Calculated properties

VFeBi (P6_3/mmc, #194) by PBEsol+DMFT => maximum dynamically screened moment of a d shell in the paramagnetic state 1.087 μB, largest unscreened (instantaneous) d-shell local moment 2.201 μB, QP mass enhancement 2.154
Hf2CrN3 (Immm, #71) by PBEsol+DMFT => maximum dynamically screened moment of a d shell in the paramagnetic state 2.381 μB, largest unscreened (instantaneous) d-shell local moment 2.802 μB
VPt3 (Pm-3m), +1% uniaxial strain along [111] by PBEsol+DMFT => maximum dynamically screened moment of a d shell in the paramagnetic state 1.365 μB, largest unscreened (instantaneous) d-shell local moment 2.224 μB, QP mass enhancement 2.092
RhIn6 (P4/mmm, #123) by PBEsol+DMFT => maximum dynamically screened moment of a d shell in the paramagnetic state 0.039 μB, largest unscreened (instantaneous) d-shell local moment 1.122 μB, QP mass enhancement 1.027
1T-MnSe2 by PBEsol+DMFT => maximum dynamically screened moment of a d shell in the paramagnetic state 3.105 μB, largest unscreened (instantaneous) d-shell local moment 3.350 μB
Ir2NiPt2 (R-3m, #166) by PBEsol+DMFT => maximum dynamically screened moment of a d shell in the paramagnetic state 0.340 μB, largest unscreened (instantaneous) d-shell local moment 1.038 μB, QP mass enhancement 1.403
YCo2Ag (P4/mmm, #123), same cell size and shape as ScCo2Ag by PBEsol+DMFT => maximum dynamically screened moment of a d shell in the paramagnetic state 0.572 μB, largest unscreened (instantaneous) d-shell local moment 1.445 μB, QP mass enhancement 2.000
V3W5 (Im-3m) by PBEsol+DMFT => maximum dynamically screened moment of a d shell in the paramagnetic state 0.060 μB, largest unscreened (instantaneous) d-shell local moment 1.781 μB, QP mass enhancement 1.091
Ti6N (P-31m), +0.5% biaxial strain in the (0001) plane by PBEsol+DMFT => maximum dynamically screened moment of a d shell in the paramagnetic state 0.120 μB, largest unscreened (instantaneous) d-shell local moment 1.634 μB, QP mass enhancement 1.236
LaRh3Al2 (P6/mmm, #191) by PBEsol+DMFT => maximum dynamically screened moment of a d shell in the paramagnetic state 0.028 μB, largest unscreened (instantaneous) d-shell local moment 1.149 μB, QP mass enhancement 1.064
rutile-type CrO2 by PBEsol+DMFT (remark: not the ground state) => maximum dynamically screened moment of a d shell in the paramagnetic state 1.924 μB, largest unscreened (instantaneous) d-shell local moment 2.362 μB
LaRu2GeP (I4mm, #107) by PBEsol+DMFT => maximum dynamically screened moment of a d shell in the paramagnetic state 0.020 μB, largest unscreened (instantaneous) d-shell local moment 1.455 μB, QP mass enhancement 1.073